Simulation summary

1. B1 magnesium sulfide: PBEsol on HSE06 bands with spin–orbit coupling μn (directional avg., T = 300 K) 139.8 cm²/(V s)